Task: estimate the DFT-PBEsol result for Ca₂VAsO₇ (Cm).
Answer: theoretical lowest direct bandgap 3.690 eV

Q: What does DFT-HSE06 give for BiSeO (I4/mmm)?
A: The theoretical lowest direct bandgap is 1.306 eV.

Task: estimate the HLE16 result for GeSnO₄ (Cc).
Answer: theoretical lowest direct bandgap 3.536 eV

Task: estimate the vdW-DF3-opt2 result for zinc zirconium oxide (Zn₂ZrO₄) (Imma).
Answer: theoretical lowest direct bandgap 2.510 eV